DFT results

GGA-PBEsol predicts that the ScAgGe (10-10) surface (P-62m, hexagonal) (film thickness 3.9 Å) has a WF of 4.21 eV.
r²SCAN gives the Ta3CN2 (010) surface (Amm2, orthorhombic) (film thickness 9.0 Å) a WF of 4.63 eV.
r²SCAN gives the FePtSi2 (001) surface (P2_1, monoclinic) (film thickness 14.0 Å) (remark: doubtful) a WF of 4.93 eV.
revPBE predicts that the Sc3In2AlN6 (100) surface (C2/m, monoclinic) (film thickness 4.8 Å) has a WF of 3.21 eV.
MS2 predicts that a (001)-oriented film of ordered Mg0.5Zn0.5O (approx. thickness 11 Å, Hg instead of the outermost Zn) has a WF of 3.51 eV.
GGA-PBE predicts that the PtPdSi2 (100) surface (Pmn2_1, orthorhombic) (film thickness 3.6 Å) has a WF of 4.93 eV.
GGA-PBE predicts that the HfZrCN (11-20) surface (R3m, rhombohedral) (film thickness 9.7 Å) has a WF of 2.79 eV.
r²SCAN predicts that the (100) surface of YNiSi3 (Cmmm) (7.8 Å film) has a WF of 4.31 eV.
LDA gives the (010) surface of Ni2GeSi (Pmc21) (5.6 Å film) a WF of 4.50 eV.
revPBE gives the NaTl-type LiZn (111) surface (Fd-3m, cubic) (film thickness 10.7 Å) a WF of 2.27 eV.
GGA-PBEsol gives the Ba2PtAuAs2 (11-20) surface (P-6m2, hexagonal) (film thickness 4.4 Å) a WF of 3.30 eV.
r²SCAN gives the TaW (010) surface (Cmme, orthorhombic) (film thickness 9.2 Å) a WF of 4.91 eV.
Measurements on NiO (NaCl type, Fm-3m) find a work function of 5.55 eV. GGA-PBE gives the (001) surface of NiO (nickelous oxide) (Fm-3m, cubic) (film thickness 6.1 Å) (remark: not the ground state) a WF of 4.15 eV.
GGA-PBEsol gives the (010) surface of Ag2CuSn (P21/m) (4.6 Å film) a WF of 4.48 eV.
r²SCAN gives Sn substituting for Ga (Sn_Ga) in a sheet of NiGa2S4 (nickel thiogallate) (1 of 8 replaced) (remark: not the ground state; doubtful) a WF of 4.25 eV.
r²SCAN gives the Zr2Zn (100) surface (I4/mmm, tetragonal) (film thickness 4.9 Å) a WF of 3.44 eV.
LDA predicts that the CoAgAl2 (110) surface (P4/mmm, tetragonal) (film thickness 8.1 Å) has a WF of 4.74 eV.
In experiments on TiSi2 (Fddd), the work function is 3.95 eV. r²SCAN gives the C49 titanium disilicide (001) surface (film thickness 8.9 Å) a WF of 4.56 eV.
GGA-PBE predicts that a (11-20)-oriented film of YGa2 (approx. thickness 13 Å, Si instead of the outermost Ga) has a WF of 4.06 eV.
LDA predicts that the IrAgTe4 (010) surface (P2_1/c, monoclinic) (film thickness 9.9 Å) has a WF of 4.71 eV.
GGA-PBEsol predicts that the Sn2CGe (10-10) surface (P6_3mc, hexagonal) (film thickness 10.1 Å) has a WF of 4.55 eV.
r²SCAN gives the tetragonal yttrium dicarbide (100) surface (film thickness 5.4 Å) a WF of 3.04 eV.
GGA-PBEsol gives the (110) surface of ReTe2 (Pa-3) (6.9 Å film) a WF of 4.53 eV.
GGA-PBE predicts that the (001) surface of Fe2TiO5 (iron(III) titanate) (Cmcm, orthorhombic) (film thickness 5.1 Å) (remark: not the ground state) has a WF of 5.49 eV.